Computed values

Within DFT (r2SCAN), the (110) surface of Fr2Se3 (Cmc21) (13.0 Å film) is found to have a specific surface energy of 0.14 J m-2.

Within GAM, the BaMg₂S₃(010) surface (Immm) (film thickness 5.2 Å) (remark: doubtful: it includes the strain energy of another functional's geometry) is found to have a specific surface energy of 0.31 J m-2.

The (110) surface of TiFe2In (P4/mmm) (6.4 Å film) was studied in BEEF-vdW (remark: doubtful: it includes the strain energy of another functional's geometry), where its specific surface energy equals 1.48 J m-2.

The (010) surface of VMo (Pmmn) (13.0 Å film) was studied in DFT (r2SCAN), where its specific surface energy equals 2.91 J m-2.

the RbLi₂F₃(100) surface (I4/mmm) (film thickness 9.6 Å) was studied in optPBE-vdW (remark: doubtful: it includes the strain energy of another functional's geometry), where its specific surface energy equals 0.52 J m-2.

Within DFT (r2SCAN), the VWGe₄(110) surface (C2/m) (film thickness 12.2 Å) is found to have a specific surface energy of 1.64 J m-2.

Within PET-MAD-S 1.6 (machine-learned potential), the Zn₂GaPN₄(100) surface (I-4) (film thickness 11.1 Å) is found to have a specific surface energy of 2.89 J m-2.

the CsRb₂MgBr₅(100) surface (Immm) (film thickness 7.9 Å) was studied in DFT (PBEsol), where its specific surface energy equals 0.20 J m-2.

the Ir₂Pd₃(10-11) surface (R-3m) (film thickness 9.4 Å) was studied in SevenNet-l3i5 (machine-learned potential), where its specific surface energy equals 1.42 J m-2.

Within r2SCAN+rVV10, the (100) surface of CoVS3 (P21/m) (17.5 Å film) is found to have a specific surface energy of 1.16 J m-2.

Within hybrid DFT (HSE06), the (100) surface of LaYSbO2 (I4mm) (9.8 Å film) (remark: doubtful: it includes the strain energy of another functional's geometry) is found to have a specific surface energy of 0.83 J m-2.

Within DFT (r2SCAN), the VGaO₂(11-20) surface (R-3m) (film thickness 4.1 Å) is found to have a specific surface energy of 1.22 J m-2.